LAK on r²SCAN geometries predicts that an O atom (bonded to 2 Ga and 1 Zn; 2.91 Å from the defect) (the lower in coupling of 2 such) at an O vacancy holding one H (charge -1; as H on metal; the missing O was bonded to 1 Ga and 2 Zn; nearest metals Ga at 1.6 Å, Zn at 2.4 Å, Zn at 2.8 Å, Zn at 3.3 Å and Ga at 3.3 Å) in a-InGaZnO4 (low density, 5.53 g/cc) (remark: such values missed their lab check; a learned potential made the glass; metals trap two of the electrons, and in HSE06 such forms are almost never as stable as charge +1) has a ¹⁷O quadrupolar coupling constant C_Q of 4.69 MHz.
HSE06 on r²SCAN geometries gives an O atom (bonded to 1 In and 2 Ga; 3.84 Å from the defect) at interstitial H (charge -1; as a hydroxyl; nearest metals Ga at 2.4 Å, Ga at 2.5 Å, In at 2.7 Å, Ga at 2.8 Å and In at 3.0 Å) in a-InGaO (In:Ga = 3:1) (remark: such values missed their lab check; a learned potential made the glass; it may ionize in a larger cell; metals trap two of the electrons, and in HSE06 such forms are almost never as stable as charge +1; includes a lasting rearrangement of the glass) a ¹⁷O quadrupolar coupling constant C_Q of 6.20 MHz.
LAK on r²SCAN geometries predicts that an O atom (bonded to 2 In and 2 Zn; 2.99 Å from the defect) at an O vacancy holding one H (charge +1; as H on metal; the missing O was bonded to 1 In, 1 Ga and 1 Zn; nearest metals Ga at 1.8 Å, Zn at 1.9 Å, In at 2.2 Å, In at 3.5 Å and Ga at 3.5 Å) in amorphous In-Ga-Zn oxide (In:Ga:Zn = 2:1:2) (remark: such values missed their lab check; a learned potential made the glass) has a ¹⁷O quadrupolar coupling constant C_Q of 3.43 MHz.
HSE06 on r²SCAN geometries predicts that an O atom (bonded to 1 In and 2 Ga at 1.85 to 2.06 Å) in a-InGaO (In:Ga = 1:5) (defect-free, quenched sample 1) (remark: such values missed their lab check; a learned potential made the glass) has a ¹⁷O quadrupolar coupling constant C_Q of 5.39 MHz.
DFT-r2SCAN gives an O atom (bonded to 1 In, 1 Ga and 2 Zn at 1.95 to 2.16 Å) in amorphous phase of In-Ga-Zn-O with 1:1:2 cation stoichiometry (defect-free, quenched sample 2) (remark: such values missed their lab check; a learned potential made the glass) a ¹⁷O quadrupolar coupling constant C_Q of -2.31 MHz and an electric field gradient asymmetry parameter of 0.30.
LAK on r²SCAN geometries gives an O atom (bonded to 3 In; to 4 In without the defect; 3.70 Å from the defect) at an O vacancy (charge +2; the missing O was bonded to 4 In; nearest metals In at 2.0 Å, In at 2.1 Å, In at 2.3 Å, In at 2.6 Å and In at 3.4 Å) in a-InZnO (In:Zn = 2:1) (remark: such values missed their lab check; a learned potential made the glass) a ¹⁷O quadrupolar coupling constant C_Q of 2.73 MHz.
HSE06 on r²SCAN geometries gives an O atom (bonded to 3 Ga; 2.90 Å from the defect) at interstitial H (charge -1; as H on metal; nearest metals Ga at 1.6 Å, Ga at 1.9 Å, Ga at 2.6 Å, Zn at 2.7 Å and Zn at 3.2 Å) in amorphous Ga-Zn oxide (Ga:Zn = 2:1) (remark: such values missed their lab check; a learned potential made the glass; usually not the lowest form at this charge) a ¹⁷O quadrupolar coupling constant C_Q of 3.77 MHz.
DFT-r2SCAN predicts that an O atom (bonded to 3 Ga; 3.47 Å from the defect) at an O vacancy (charge +2; the missing O was bonded to 4 Ga; nearest metals Ga at 1.9 Å, Ga at 2.1 Å, Ga at 2.2 Å, Ga at 2.4 Å and Ga at 3.6 Å) in a-GaZnO (Ga:Zn = 5:1) (remark: such values missed their lab check; a learned potential made the glass) has a ¹⁷O quadrupolar coupling constant C_Q of 5.47 MHz and an electric field gradient asymmetry parameter of 0.45.
LAK on r²SCAN geometries gives an O atom (of a hydroxyl; neighbours In at 2.24 Å (which has 6 O), In at 2.32 Å (3 O), In at 2.38 Å (6 O); H at 0.984 Å; 0.98 Å from the defect) at interstitial H (charge -1; as a hydroxyl; nearest metals In at 2.4 Å, In at 2.5 Å, In at 2.6 Å, In at 2.9 Å and In at 3.1 Å) in amorphous phase of In-Ga-Zn-O with 10:1:1 cation stoichiometry (remark: such values missed their lab check; a learned potential made the glass; it may ionize in a larger cell; metals trap two of the electrons, and in HSE06 such forms are almost never as stable as charge +1) a ¹⁷O quadrupolar coupling constant C_Q of -5.51 MHz and an electric field gradient asymmetry parameter of 0.23.
HSE06 on r²SCAN geometries gives an O atom (bonded to 2 In and 1 Ga; 2.53 Å from the defect) at an O vacancy holding one H (charge -1; as H on metal; the missing O was bonded to 1 In, 1 Ga and 1 Zn; nearest metals Zn at 1.8 Å, In at 1.8 Å, In at 2.8 Å, In at 2.9 Å and Ga at 3.1 Å) in amorphous In-Ga-Zn oxide (In:Ga:Zn = 4:2:3) (remark: such values missed their lab check; a learned potential made the glass; metals trap two of the electrons, and in HSE06 such forms are almost never as stable as charge +1) a ¹⁷O quadrupolar coupling constant C_Q of 4.98 MHz.
LAK on r²SCAN geometries gives an O atom (bonded to 3 In and 1 Zn at 2.07 to 2.25 Å) in amorphous phase of In-Ga-Zn-O with 4:1:1 cation stoichiometry (defect-free, quenched sample 2) (remark: such values missed their lab check; a learned potential made the glass; the sign means little, as η is near 1) a ¹⁷O quadrupolar coupling constant C_Q of -2.27 MHz.
LAK on r²SCAN geometries predicts that an O atom (bonded to 1 In and 2 Ga; 3.87 Å from the defect) at an O vacancy (charge +2; the missing O was bonded to 1 In and 2 Ga; nearest metals In at 1.9 Å, Ga at 2.0 Å, Ga at 2.1 Å, In at 3.3 Å and In at 3.4 Å) in a-InGaO (In:Ga = 1:2) (remark: such values missed their lab check; a learned potential made the glass; includes a lasting rearrangement of the glass) has a ¹⁷O quadrupolar coupling constant C_Q of 5.32 MHz.
DFT-r2SCAN gives an O atom (bonded to 2 In and 1 Zn; 3.79 Å from the defect) at an O vacancy (charge +2; the missing O was bonded to 2 In and 1 Zn; nearest metals In at 2.6 Å, In at 2.6 Å, Zn at 2.9 Å, Ga at 3.1 Å and In at 3.5 Å) in amorphous phase of In-Ga-Zn-O with 3:1:1 cation stoichiometry (remark: such values missed their lab check; a learned potential made the glass; includes a lasting rearrangement of the glass) a ¹⁷O quadrupolar coupling constant C_Q of 4.56 MHz and an electric field gradient asymmetry parameter of 0.71.
HSE06 on r²SCAN geometries predicts that an O atom (bonded to 1 In, 1 Ga and 2 Zn at 1.95 to 2.22 Å) in amorphous In-Ga-Zn oxide (In:Ga:Zn = 3:1:2) (defect-free, quenched sample 3) (remark: such values missed their lab check; a learned potential made the glass) has a ¹⁷O quadrupolar coupling constant C_Q of -2.80 MHz.
HSE06 on r²SCAN geometries predicts that an O atom (bonded to 3 Ga; 3.52 Å from the defect) at interstitial H (charge -1; as H on metal; nearest metals Ga at 1.5 Å, Ga at 3.0 Å, Ga at 3.1 Å, Ga at 3.1 Å and Ga at 3.2 Å) in Ga2O3 in the amorphous state (remark: such values missed their lab check; a learned potential made the glass; usually not the lowest form at this charge; the sign means little, as η is near 1) has a ¹⁷O quadrupolar coupling constant C_Q of 4.66 MHz.
DFT-r2SCAN predicts that an O atom (bonded to 3 In and 1 Ga; 2.74 Å from the defect) at an O vacancy holding two H (charge 0; as two H on metals; the missing O was bonded to 3 In and 1 Zn; nearest metals In at 2.0 Å, In at 2.2 Å, In at 2.3 Å, Zn at 3.1 Å and Ga at 3.6 Å) in amorphous phase of In-Ga-Zn-O with 2:1:1 cation stoichiometry (remark: such values missed their lab check; a learned potential made the glass) has a ¹⁷O quadrupolar coupling constant C_Q of 2.48 MHz and an electric field gradient asymmetry parameter of 0.60.
HSE06 on r²SCAN geometries gives an O atom (bonded to 1 In, 1 Ga and 2 Zn; to 1 In, 1 Ga and 1 Zn without the defect; 2.71 Å from the defect) at an O vacancy holding one H (charge -1; as H on metal; the missing O was bonded to 1 In, 1 Ga and 2 Zn; nearest metals Ga at 1.9 Å, Zn at 2.0 Å, Zn at 2.3 Å, In at 2.9 Å and Zn at 3.5 Å) in amorphous phase of In-Ga-Zn-O with 1:3:6 cation stoichiometry (remark: such values missed their lab check; a learned potential made the glass; it may ionize in a larger cell; metals trap two of the electrons, and in HSE06 such forms are almost never as stable as charge +1) a ¹⁷O quadrupolar coupling constant C_Q of 4.53 MHz.
LAK on r²SCAN geometries gives an O atom (bonded to 1 In, 1 Ga and 2 Zn; 3.24 Å from the defect) at interstitial H (charge -1; as H on metal; nearest metals Zn at 1.7 Å, Zn at 1.8 Å, Zn at 1.9 Å, In at 3.3 Å and In at 3.3 Å) in amorphous phase of In-Ga-Zn-O with 5:1:3 cation stoichiometry (remark: such values missed their lab check; a learned potential made the glass; usually not the lowest form at this charge) a ¹⁷O quadrupolar coupling constant C_Q of -4.20 MHz.
LAK on r²SCAN geometries gives an O atom (bonded to 2 Ga and 1 Zn; 3.33 Å from the defect) at interstitial H (charge +1; as a hydroxyl; nearest metals Ga at 2.3 Å, Zn at 2.5 Å, Zn at 2.9 Å, In at 3.0 Å and In at 3.1 Å) in amorphous phase of In-Ga-Zn-O with 2:2:1 cation stoichiometry (remark: such values missed their lab check; a learned potential made the glass) a ¹⁷O quadrupolar coupling constant C_Q of 5.21 MHz.
HSE06 on r²SCAN geometries gives an O atom (bonded to 3 In and 1 Zn; 3.31 Å from the defect) at interstitial H (charge -1; as H on metal; nearest metals Zn at 1.8 Å, Zn at 1.9 Å, In at 2.1 Å, Zn at 2.9 Å and Zn at 3.0 Å) in a-InZnO (In:Zn = 1:3) (remark: such values missed their lab check; a learned potential made the glass; usually not the lowest form at this charge; the sign means little, as η is near 1) a ¹⁷O quadrupolar coupling constant C_Q of -1.57 MHz.
DFT-r2SCAN gives an O atom (of a hydroxyl; neighbours Ga at 1.92 Å (which has 5 O), Ga at 2.02 Å (4 O); H at 0.969 Å; 0.97 Å from the defect) at interstitial H (charge -1; as a hydroxyl; nearest metals Ga at 2.4 Å, Ga at 2.5 Å, Ga at 2.9 Å, In at 3.1 Å and Ga at 3.3 Å) in amorphous phase of In-Ga-Zn-O with 1:4:1 cation stoichiometry (remark: such values missed their lab check; a learned potential made the glass; metals trap two of the electrons, and in HSE06 such forms are almost never as stable as charge +1) a ¹⁷O quadrupolar coupling constant C_Q of -6.87 MHz and an electric field gradient asymmetry parameter of 0.81.
LAK on r²SCAN geometries predicts that an O atom (bonded to 4 In; 3.89 Å from the defect) at interstitial H (charge +1; as a hydroxyl; nearest metals In at 2.6 Å, In at 2.8 Å, In at 2.9 Å, In at 3.2 Å and In at 3.3 Å) in In2O3 in the amorphous state (remark: such values missed their lab check; a learned potential made the glass) has a ¹⁷O quadrupolar coupling constant C_Q of -1.92 MHz.
HSE06 on r²SCAN geometries gives an O atom (bonded to 1 In, 1 Ga and 2 Zn; 3.19 Å from the defect) at an O vacancy holding one H (charge +1; as H on metal; the missing O was bonded to 1 In, 1 Ga and 2 Zn; nearest metals Ga at 1.8 Å, Zn at 2.0 Å, Zn at 2.4 Å, In at 2.6 Å and Zn at 3.5 Å) in amorphous phase of In-Ga-Zn-O with 2:1:3 cation stoichiometry (remark: such values missed their lab check; a learned potential made the glass) a ¹⁷O quadrupolar coupling constant C_Q of -3.20 MHz.
LAK on r²SCAN geometries gives an O atom (bonded to 1 In, 1 Ga and 2 Zn at 1.90 to 2.16 Å) in amorphous phase of In-Ga-Zn-O with 1:3:2 cation stoichiometry (defect-free, quenched sample 5) (remark: such values missed their lab check; a learned potential made the glass) a ¹⁷O quadrupolar coupling constant C_Q of 2.88 MHz.
HSE06 on r²SCAN geometries predicts that an O atom (bonded to 1 In, 1 Ga and 2 Zn; 3.41 Å from the defect) at an O vacancy holding one H (charge +1; as H on metal; the missing O was bonded to 1 In, 1 Ga and 1 Zn; nearest metals In at 1.8 Å, Zn at 2.5 Å, Ga at 2.6 Å, In at 3.2 Å and Zn at 3.4 Å) in amorphous phase of In-Ga-Zn-O with 1:1:4 cation stoichiometry (remark: such values missed their lab check; a learned potential made the glass) has a ¹⁷O quadrupolar coupling constant C_Q of -2.85 MHz.